Simulation summary

Si: silicon with 3 B, 1 N and 1 H added, and 3 Si removed, in charge state −2, structure 5504c2 was studied in PBEsol, where its E − E_initial equals -0.25 eV.